First-principles data

Crystal  Symmetry  Functional  Energy of formation [eV per atom]
SmMoO4Cl  C2/m  DFT (r2SCAN)  -2.74
triclinic Cs3NiO2(O2)2  P-1  r2SCAN+U  -1.11
monoclinic NaFeCrO5  C2/c  DFT (r2SCAN)  -1.85
cubic CeYPt4  F-43m  DFT (r2SCAN)  -1.14
orthorhombic CeNb3O9  Cmmm  DFT (r2SCAN)  -3.11
rhombohedral Cs2NaAl3F12  R-3m  r2SCAN0  -3.77
tetragonal Ba2TiSi2O7Te  P4bm  r2SCAN+U  -3.02
tetragonal CoV4Te4  I4/m  DFT-PBEsol  -0.27